Calculated properties

We ran PBE on Co3S4 in Fd-3m (+1.5% biaxial strain in the (110) plane, other dimensions held) (remark: doubtful) and found that its E(ε) − E(0) is 5.556 meV per atom.
We ran PBE on ordered K₀.₅Li₀.₅NbSe₃ in R32, No. 155 and found that its mean atomic volume is 24.9 Å³ per atom.
We ran Stillinger-Weber (force field) on Cd₆S₃SeTe₂ in P3m1, No. 156 and found that its lowest q = 0 optical phonon frequency ν_opt (minus sign if imaginary) is 32.60 cm^-1.
We ran LDA on rock-salt HgS in Fm3̄m, No. 225 and found that its density of states within about 0.2 eV of the Fermi energy is 0.451 states/eV per atom and its mean Fermi velocity ⟨vF⟩ is 6.239 10⁵ m/s.
When La₂Ni₄Zn₃Ge₃ in P6/mmm, No. 191 (biaxially strained by -1.2% in the (0001) plane) is calculated with PBEsol, the mean atomic volume is 15.8 Å³ per atom.
We ran PBE on Ni₂Al₃Ge in Fd3̄m, No. 227 and found that its largest atomic spin magnetic moment is 0.000 μB.
We ran PET-OMat-S+D3(BJ) (machine-learned potential) on Cs₂SrZnBr₆ in I4/m, No. 87 and found that its elastic stiffness constant C44 is 6.43 GPa.
We ran PET-OMAD-S (machine-learned potential) on TeSe₂ in P4₃2₁2, No. 96 (biaxially strained by -1% in the (110) plane) and found that its mean atomic volume is 28.6 Å³ per atom.